Computed values

With DFT-PBE, we obtain for Al1 Ba2 O6 Sb1 (P4/mmm, tetragonal) (remark: doubtful) a Hill shear modulus of 97.01 GPa, a Hill-averaged Young's modulus of 234.6 GPa, a second-order elastic constant C11 of 260.6 GPa, a second-order elastic constant C12 of 87.35 GPa, a second-order elastic constant C13 of 86.70 GPa and a second-order elastic constant C33 of 184.4 GPa.

With r2SCAN+D3(BJ), we obtain for Al4 S1 Se2 Te1 (P3m1, trigonal) (at the lattice parameters of Ga4TeSe2S) a Hill shear modulus of 21.49 GPa, a Hill-averaged Young's modulus of 53.84 GPa, a second-order elastic constant C11 of 97.71 GPa, a second-order elastic constant C12 of 27.00 GPa and a second-order elastic constant C13 of 13.77 GPa.

With CHGNet 0.3.0 (machine-learned potential), we obtain for spherocobaltite (CoCO3) a Hill shear modulus of 5.27 GPa, a Hill-averaged Young's modulus of 15.30 GPa, a VRH Poisson's ratio of 0.451, a longitudinal sound speed in the polycrystalline material of 3.808 km s⁻¹, a transverse sound velocity vt of the polycrystalline aggregate of 1.138 km s⁻¹ and a ΘD (elastic) of 181.0 K.

Calculations on In1 O3 Sc1 (Cm, monoclinic) with DFT-PBEsol yield a Hill shear modulus of 42.97 GPa, a Hill-averaged Young's modulus of 117.2 GPa, a VRH Poisson's ratio of 0.364, a longitudinal sound speed in the polycrystalline material of 6.032 km s⁻¹ and a transverse sound velocity vt of the polycrystalline aggregate of 2.789 km s⁻¹.